First-principles data

Task: estimate the r²SCAN result for tetragonal Lu3Ni2O6 [I4/mmm].
Answer: computed band gap 0.0 eV

Q: What does GGA-PBEsol give for ScBiO3 [Cc] (+1.5% biaxial strain in the (100) plane)?
A: The longest distance from Bi to its first shell of neighbours is 2.489 Å and the strain normal to the (100) plane is -0.897 %.

Q: What does GGA-PBEsol give for VNi2 [I4/mmm] (remark: doubtful: it relaxed to a cell whose proportions differ from the given one's by over 8%)?
A: The density of states within about 0.4 eV of the Fermi level is 0.796 states/eV per atom and the highest zone-centre vibration of the computed cell is 294.9 cm⁻¹.

Task: estimate the PET-OMAD-S (machine-learned potential) result for hexagonal Re7Os [P-6m2].
Answer: shear modulus (Hill average) 139.9 GPa, Young's modulus (Hill average) 368.8 GPa, highest zone-centre vibration of the computed cell 189.4 cm⁻¹, energy of mixing from Re and Os in the P63/mmc structure -17.49 meV/atom, Poisson's ratio (Hill average) 0.318 and longitudinal speed of sound in a polycrystal 4.943 km/s

Task: estimate the GGA-PBEsol result for trigonal RuCu4Al3 [P3m1].
Answer: density of states within about 0.2 eV of the Fermi level 0.464 states/eV per atom, shear modulus (Hill average) 51.95 GPa, Young's modulus (Hill average) 138.9 GPa, elastic constant C11 204.9 GPa, elastic constant C12 116.1 GPa and elastic constant C13 93.11 GPa

Q: What does PET-OMat-S (machine-learned potential) give for tetragonal BeAg2SnSe4 [I-42m]?
A: The shear modulus (Hill average) is 17.17 GPa, the Young's modulus (Hill average) is 46.26 GPa, the elastic constant C11 is 61.02 GPa, the elastic constant C12 is 43.85 GPa, the elastic constant C13 is 42.68 GPa and the elastic constant C33 is 74.20 GPa.

Q: What does PET-MAD-S 1.6 (machine-learned potential) give for monoclinic Hg2Ge2P3As [C2]?
A: The energy of formation is 0.0 eV per atom.

Q: What does PET-OMat-S (machine-learned potential) give for tetragonal Ba2Cu2CoO2S2 [I4/mmm] (remark: doubtful: it relaxed to a cell whose proportions differ from the given one's by over 8%)?
A: The volume is 18 Å³ per atom.

Q: What does AM05 give for Zr2Ta3Nb3O12 [P1] (remark: doubtful: it includes the strain energy of another functional's geometry)?
A: The energy of mixing from ZrNb3O6 and ZrTa3O6 in the R-3 structure is -3.878 meV/atom.

Q: What does ωB97X give for tetragonal CaSnTe2 [P4/mmm]?
A: The computed band gap is 4.1 eV.

Q: What does optB88-vdW give for TaPt6Si4 [P-6m2]?
A: The density of states within about 0.4 eV of the Fermi level is 0.471 states/eV per atom.

Q: What does r²SCAN give for rhombohedral ScNbC2 [R-3m]?
A: The resistivity from phonons at 300 K (in the basal plane) is 26.04 μΩ cm, the resistivity from phonons at 300 K (along c) is 25.85 μΩ cm, the electron-phonon coupling constant λ is 0.297 and the electrons' mean free path at 300 K is 11.58 nm.

Task: estimate the PET-MAD-S 1.6 (machine-learned potential) result for tetragonal Zn2Ag2Al [I4/mmm].
Answer: bulk modulus 88 GPa

Q: What does GGA-PBEsol give for rhombohedral Cd3Zn2Se2Te3 [R3m] (remark: without LO-TO splitting)?
A: The top optical phonon is 217 cm⁻¹.

Task: estimate the GGA-PBEsol result for tetragonal CuAuIn4 [P4/mmm].
Answer: bulk modulus 72 GPa

Q: What does BEEF-vdW give for trigonal Zr4SSe7 [P3m1]?
A: The computed band gap is 0.4 eV.

Task: estimate the GW (G₀W₀@HSE06) result for rhombohedral Na2SrGeCl6 [R3].
Answer: computed band gap 6.5 eV

Q: What does GGA-PBEsol give for In3Ga2P4As [Imm2] (-1.5% biaxial strain in the (001) plane)?
A: The volume is 23 Å³ per atom.

Q: What does TM give for ZnHg2O3 [Cc]?
A: The hole mass (harmonic mean over directions) is 1.526 m_e.

Q: What does optB86b-vdW give for HfSn3O8 [I-42m] (remark: doubtful: the cell and its end members may not have kept one structure)?
A: The energy of mixing from HfO2 and SnO2 in the P42/nmc structure is -8.076 meV/atom.

Q: What does GGA-PBEsol give for monoclinic Ca2Ge2Te3Se [Pm]?
A: The mean electron mass is 0.19 electron masses.

Task: estimate the HSE result for monoclinic Cd2HgSeTeS [C2].
Answer: computed band gap 1.0 eV

Task: estimate the rSCAN result for rhombohedral CsCd2BO3BrCl [R3].
Answer: computed smallest direct gap 3.747 eV

Task: estimate the GGA-PBEsol result for trigonal TaCrSiC3 [P3m1].
Answer: volume 12 Å³ per atom

Task: estimate the rVV10 result for rock-salt VC (+1.12% shear, axes [110] and [001]).
Answer: computed band gap 0.0 eV
In experiments on unstrained VC (NaCl type, Fm-3m), the band gap is 0 eV (a metal, no gap).

Task: estimate the HSE result for tetragonal La4Ti2MgZnN2 [I4/mmm].
Answer: net moment 0.3 μB per atom

Q: What does GGA-PBEsol give for CuGeAsTe [R3m]?
A: The elastic constant C13 is 44.07 GPa, the elastic constant C33 is 108.2 GPa, the elastic constant C44 is 25.13 GPa, the Poisson's ratio (Hill average) is 0.366, the longitudinal speed of sound in a polycrystal is 3.925 km/s and the transverse speed of sound in a polycrystal is 1.804 km/s.

Task: estimate the GGA-PBEsol result for trigonal RbLiZrF6 [P312].
Answer: shear modulus (Hill average) 11.11 GPa, Young's modulus (Hill average) 28.95 GPa, elastic constant C11 45.35 GPa, elastic constant C12 20.52 GPa and elastic constant C13 14.93 GPa

Task: estimate the r²SCAN result for AlB2-type TaB2 (under biaxial strain of +2.4% in the (10-10) plane).
Answer: lowest optical phonon at the zone centre (negative if imaginary) 341.5 cm⁻¹

Task: estimate the LDA result for tetragonal Y2BiO2 [I4/mmm].
Answer: energy of formation -3.0 eV per atom

Task: estimate the HSE result for cubic PdAl [P213] (+1.5% shear, axes [110] and [001]).
Answer: computed band gap 0.0 eV

Task: estimate the rVV10 result for LiMnCl6 [C2/m].
Answer: mean distance from the Mn site to its 6 nearest neighbours 2.286 Å